DFT results

[LDA] SrZrO3 perovskite with 2 La on Sr sites and 1 strontium vacancy per 8 f.u., most favorable arrangement found, cell and ions relaxed, space group Pm, pseudo-cubic axes with a ≤ b ≤ c, monodomain fixed-strain response at 0 K (remark: not checked against measurements; the cell is polar, so this may be a frozen ferroelectric's response): a-axis relative permittivity between −1 and +1 MV/cm = 35.0, induced polarization along the a axis at 1 MV/cm for the stiffer field polarity = 2.93 μC/cm2, energy storage density at 1 MV/cm along the a axis, in the stiffer sense = 1.45 J/cm³, a-axis polarisation induced by a field of 1 MV/cm in the more polarisable sense = 3.10 μC/cm2, capacitive energy density at an a-axis electric field of 1 MV/cm with the softer polarity = 1.56 J/cm³
[r²SCAN+rVV10 with PBEsol's Born charges and ε∞] perovskite SrZrO3 supercell of 8 formula units with 1 Zr replaced by Y and another 1 by Nb, lowest-energy arrangement found, stress-free relaxation, SG P-1, pseudocubic axes chosen so a ≤ b ≤ c, single domain at 0 K with strain fixed (remark: not checked against measurements): a-axis relative permittivity between −1 and +1 MV/cm = 56.6, a-axis polarisation induced by a field of 1 MV/cm = 4.93 μC/cm2, energy storage density (ESD) for a field of 1 MV/cm parallel to a = 2.36 J/cm³
[PBEsol] SrZrO3 perovskite with 1 Zr on Sr sites and 1 strontium vacancy per 8 f.u., lowest-energy ordering among those sampled, stress-free, SG Pmm2, pseudocubic lattice parameters a ≤ b ≤ c, single domain at 0 K under clamped (fixed-strain) conditions (remark: not checked against measurements; the cell is polar, so this may be a frozen ferroelectric's response): a-axis relative permittivity between −1 and +1 MV/cm = 53.3, a-axis polarisation induced by a field of 1 MV/cm = 4.63 μC/cm2, energy storage density (ESD) for a field of 1 MV/cm parallel to a = 2.29 J/cm³
[PBEsol] Mg-doped rock-salt CaO (4 Mg replacing Ca in 16 formula units), one special quasirandom structure, relaxed to σ = 0, space group Cm, pseudocubic a ≤ b ≤ c, single-domain, T = 0 K, constant strain (remark: not checked against measurements; seems to include a switch that may be irreversible): large-signal ε_r (E ∥ c, ±1 MV/cm) = 48.6, polarization change ΔP from 0 to 1 MV/cm along the stiffer of the ±c directions = 1.88 μC/cm2, capacitive energy density on charging to 1 MV/cm along +c or −c, whichever is dielectrically stiffer = 0.89 J/cm³, change in c-axis polarization on applying 1 MV/cm along c with the softer polarity = 6.54 μC/cm2, energy storage density at 1 MV/cm in the softer direction along the c axis = 0.98 J/cm³
[LDA] perovskite (CaTiO3)_8 containing 6 Ca-site Nd and 6 Ti-site Al, one special quasirandom structure, stress-free, symmetry Pm, pseudocubic axes a ≤ b ≤ c, single domain, 0 K, clamped (remark: not checked against measurements; r2SCAN+rVV10 overestimates undoped CaTiO3's permittivity): a-axis relative permittivity between −1 and +1 MV/cm = 29.3, a-axis polarisation induced by a field of 1 MV/cm = 2.51 μC/cm2, energy storage density (ESD) for a field of 1 MV/cm parallel to a = 1.25 J/cm³
[r²SCAN+rVV10 with PBEsol's Born charges and ε∞] LaLuO3 perovskite, monodomain P21/c phase under (111) epitaxial strain of -2%, referred to pseudocubic axes a ≤ b ≤ c, fixed-strain response at 0 K (remark: not checked against measurements): relative permittivity normal to the film between −1 and +1 MV/cm = 28.2, induced polarization along the film normal at E = 1 MV/cm = 2.41 μC/cm2, ESD (1 MV/cm, field normal to film) = 1.20 J/cm³
[PBEsol] perovskite SrZrO3 supercell of 8 formula units with 1 Sr replaced by Bi and another 1 by Na, lowest-energy config. found, stress = 0, SG P1, pseudocubic a ≤ b ≤ c, single domain, 0 K, const. strain (remark: not checked against measurements; functionals give different space groups; seems to include a switch that may be irreversible; the cell is polar, so this may be a frozen ferroelectric's response): large-signal ε_r (E ∥ c, ±1 MV/cm) = 124, polarization change ΔP from 0 to 1 MV/cm along the stiffer of the ±c directions = 4.29 μC/cm2, capacitive energy density on charging to 1 MV/cm along +c or −c, whichever is dielectrically stiffer = 2.06 J/cm³, change in c-axis polarization on applying 1 MV/cm along c with the softer polarity = 17.49 μC/cm2, energy storage density at 1 MV/cm in the softer direction along the c axis = 2.23 J/cm³